DFT results

With WC, we obtain for TiNb2Si2C5 (space group P3m1) an electronic density of states near the Fermi level (within about 0.2 eV) of 0.409 states/eV per atom.

With PET-OMat-S (machine-learned potential), we obtain for Cr₄ZnGa (space group P4/nmm, no. 129) (remark: not the ground state) a compression modulus of 78 GPa.

With HISS, we obtain for LaHO₂ (space group P2₁/m, no. 11) (in the unit cell of TbHO₂) a theoretical Eg of 6.17 eV.

With HSE12s+SOC, we obtain for Hf₂Pd₂SiGe₃ (space group Amm2, no. 38) a theoretical Eg of 0.00 eV.